Calculated properties

magnesium dihydroxide in Fd-3m; r2SCAN meta-GGA; magnetic moment per atom: 0.0 Bohr magnetons per atom
Ho2SrTe4 in R-3m; r²SCAN+rVV10 (remark: 4f moments left out); magnetic moment per atom: 0.0 Bohr magnetons per atom